AuTeI (P21/c) was studied in r2SCAN with spin–orbit coupling, where its VB spin splitting equals 0.00 meV, its valence-band spin-splitting coefficient α equals 0.00 eV Å, its conduction band spin-splitting energy equals 0.00 meV and its SOC-induced spin-splitting parameter α (conduction band) equals 0.00 eV Å.

SnPdSe4 (C2/m) was studied in r2SCAN with spin–orbit coupling, where its VB spin splitting equals 0.00 meV, its valence-band spin-splitting coefficient α equals 0.00 eV Å, its conduction band spin-splitting energy equals 0.00 meV and its SOC-induced spin-splitting parameter α (conduction band) equals 0.00 eV Å.

NaPbRhF6 (P42nm) was studied in r2SCAN with spin–orbit coupling, where its VB spin splitting equals 93 meV and its conduction band spin-splitting energy equals 110 meV.

Within r2SCAN with spin–orbit coupling, Tl2KCl4 (C2/m) is found to have a VB spin splitting of 0.00 meV, a valence-band spin-splitting coefficient α of 0.00 eV Å, a conduction band spin-splitting energy of 0.00 meV and a SOC-induced spin-splitting parameter α (conduction band) of 0.00 eV Å.

Within r2SCAN with spin–orbit coupling, CsCO2F (P2_1/m) is found to have a VB spin splitting of 0.00 meV, a valence-band spin-splitting coefficient α of 0.00 eV Å, a conduction band spin-splitting energy of 0.00 meV and a SOC-induced spin-splitting parameter α (conduction band) of 0.00 eV Å.

Within r2SCAN with spin–orbit coupling, MgKH2F (P4/mmm) is found to have a VB spin splitting of 0.00 meV, a valence-band spin-splitting coefficient α of 0.00 eV Å, a conduction band spin-splitting energy of 0.00 meV and a SOC-induced spin-splitting parameter α (conduction band) of 0.00 eV Å.

RbH3Cl4 (R-3c) was studied in r2SCAN with spin–orbit coupling, where its VB spin splitting equals 0.00 meV, its valence-band spin-splitting coefficient α equals 0.00 eV Å, its conduction band spin-splitting energy equals 0.00 meV and its SOC-induced spin-splitting parameter α (conduction band) equals 0.00 eV Å.

shcherbinaite (V2O5) was studied in r2SCAN with spin–orbit coupling, where its VB spin splitting equals 0.00 meV, its valence-band spin-splitting coefficient α equals 0.00 eV Å, its conduction band spin-splitting energy equals 0.00 meV and its SOC-induced spin-splitting parameter α (conduction band) equals 0.00 eV Å.

Within r2SCAN with spin–orbit coupling, Ba2HBr2F (P-4m2) is found to have a VB spin splitting of 0.00 meV and a conduction band spin-splitting energy of 0.00 meV.

WO3 (Pbcn) was studied in r2SCAN with spin–orbit coupling, where its VB spin splitting equals 0.00 meV, its valence-band spin-splitting coefficient α equals 0.00 eV Å, its conduction band spin-splitting energy equals 0.00 meV and its SOC-induced spin-splitting parameter α (conduction band) equals 0.00 eV Å.

Within r2SCAN with spin–orbit coupling, hexagonal Y2O2S (P-3m1) is found to have a VB spin splitting of 0.00 meV, a valence-band spin-splitting coefficient α of 0.00 eV Å, a conduction band spin-splitting energy of 0.00 meV and a SOC-induced spin-splitting parameter α (conduction band) of 0.00 eV Å.

Within r2SCAN with spin–orbit coupling, HfCs2Cl6 (Fm-3m) is found to have a VB spin splitting of 0.00 meV, a valence-band spin-splitting coefficient α of 0.00 eV Å, a conduction band spin-splitting energy of 0.00 meV and a SOC-induced spin-splitting parameter α (conduction band) of 0.00 eV Å.